DFT results

| compound | symmetry | system | theory | remark | result |
|---|---|---|---|---|---|
| TiZnAl | P63/mmc | +2% uniaxial strain along [1-100], other dimensions held | DFT (LDA) | doubtful | near-Fermi-level density of states (DOS, window half-width ≈ 0.2 eV) 0.511 states/eV per atom |
| W3In | P4/mmm | - | DFT (r2SCAN) | - | near-Fermi-level density of states (DOS, window half-width ≈ 0.2 eV) 0.502 states/eV per atom; shear modulus (VRH average) 90.84 GPa; modulus of elasticity (Hill average) 237.3 GPa; elastic tensor component C11 286.4 GPa; elastic tensor component C12 198.7 GPa; elastic tensor component C13 154.4 GPa |